HSE06 gives cubic aluminium arsenide a total magnetic moment per atom of 0.00 μB per atom.
r²SCAN gives Sc$_4$N$_3$Br (R$\bar{3}$m, no. 166) (remark: the magnetic order is undecided) a total magnetic moment per atom of 0.07 μB per atom.
r2SCAN+rVV10 gives Sc$_2$TeSe$_2$ (Immm, no. 71) a total magnetic moment per atom of 0.00 μB per atom.
r²SCAN predicts that Bi$_2$Al$_4$Rh$_6$Cs (P4/mmm, no. 123) has a total magnetic moment per atom of 0.00 μB per atom.
r²SCAN predicts that SnIn$_2$B$_6$O$_{12}$ (R$\bar{3}$, no. 148) has a total magnetic moment per atom of 0.00 μB per atom.
HSE06+D3 predicts that ordered Cd$_{0.5}$Zn$_{0.5}$Te (I$\bar{4}$2d, no. 122) has a total magnetic moment per atom of 0.00 μB per atom.
HSE06+D3 gives Ge$_2$P$_2$Se$_6$ (R$\bar{3}$, no. 148) a total magnetic moment per atom of 0.00 μB per atom.
r2SCAN+rVV10 predicts that HgCd3In8Se16 (P-42m) has a total magnetic moment per atom of 0.00 μB per atom.
r²SCAN predicts that NaKB$_2$Te$_2$O$_{10}$ (C2, no. 5) has a total magnetic moment per atom of 0.00 μB per atom.
r2SCAN+rVV10 gives Rb$_2$P$_3$ (Fmmm, no. 69) a total magnetic moment per atom of 0.00 μB per atom.
r²SCAN predicts that Au$_5$Ag$_3$Pt$_4$ (P$\bar{3}$m1, no. 164) has a total magnetic moment per atom of 0.00 μB per atom.
r²SCAN gives Zr$_3$Sc$_7$K$_3$S$_{15}$ (Cm, no. 8) a total magnetic moment per atom of 0.00 μB per atom.
r2SCAN+rVV10 predicts that Th$_2$CBi$_2$ (R$\bar{3}$m, no. 166) has a total magnetic moment per atom of 0.00 μB per atom.
r2SCAN+U+rVV10 predicts that CuSe$_2$O$_5$ (copper(II) diselenite) (C2/c, no. 15) has a total magnetic moment per atom of 0.00 μB per atom.
r²SCAN predicts that Ga$_6$In$_9$TlK$_2$O$_{24}$ (C2/m, no. 12) has a total magnetic moment per atom of 0.00 μB per atom.
HSE06 predicts that HfAgCsS$_3$ (Cmcm, no. 63) has a total magnetic moment per atom of 0.00 μB per atom.
HSE06 predicts that HgBaO$_2$ (P6$_3$/mcm, no. 193) has a total magnetic moment per atom of 0.00 μB per atom.
r²SCAN gives α-strontium monoaluminate a total magnetic moment per atom of 0.00 μB per atom.
r²SCAN gives AlIr$_4$Fe$_5$ (Cmmm, no. 65) a total magnetic moment per atom of 1.87 μB per atom.
r²SCAN predicts that Al$_3$ZnIr$_4$ (Pmmm, no. 47) has a total magnetic moment per atom of 0.00 μB per atom.
HSE06+D3 gives CuLiKCsTe$_2$ (P$\bar{4}$m2, no. 115) a total magnetic moment per atom of 0.00 μB per atom.
r²SCAN predicts that NbBa$_3$RbO$_6$ (R$\bar{3}$c, no. 167) has a total magnetic moment per atom of 0.00 μB per atom.
r²SCAN predicts that Bi$_3$SbS$_6$ (Pm, no. 6) has a total magnetic moment per atom of 0.00 μB per atom.
r²SCAN gives Zr$_3$Lu$_2$C$_2$O$_4$ (P$\bar{3}$m1, no. 164) a total magnetic moment per atom of 0.00 μB per atom.